Within PET-OMAD-S (machine-learned potential), C₃Si in P4̄m2 is found to have a ΔE_f of 0.4 eV/atom.